Q: What does GGA-PBEsol give for Pd$_{7}$Ti$_{3}$(100) surface in C2/m, No. 12 (13.7 Å film)?
A: The surface energy is 2.11 J/m2.

Q: What does r²SCAN give for HfSiTi(10-10) surface in P-62m, No. 189 (12.0 Å film)?
A: The surface energy is 2.55 J/m2.

Task: estimate the HSE result for BaMgO$_{2}$(010) surface in Pnma, No. 62 (8.7 Å film) (remark: doubtful: it includes the strain energy of another functional's geometry).
Answer: surface energy 1.16 J/m2

Task: estimate the HSE result for AgCo$_{2}$(10-10) surface in P-3m1, No. 164 (4.5 Å film) (remark: doubtful: it includes the strain energy of another functional's geometry).
Answer: surface energy 1.25 J/m2

Q: What does PET-OMat-S (machine-learned potential) give for AgCsKSb(110) surface in Ama2, No. 40 (7.7 Å film)?
A: The surface energy is 0.31 J/m2.

Q: What does GGA-PBEsol give for Hf$_{3}$Lu$_{4}$O$_{12}$(001) surface in P-1, No. 2 (12.4 Å film)?
A: The surface energy is 1.73 J/m2.

Q: What does r²SCAN+SOC give for the (100) surface of TaNbSn in I4mm (8.8 Å film)?
A: The surface energy is 2.21 J/m2.

Task: estimate the vdW-DF3-opt1 result for the (100) surface plane of AlAsO$_{4}$ (aluminum orthoarsenate) in Cmmm, No. 65 (12.0 Å film).
Answer: surface energy 2.28 J/m2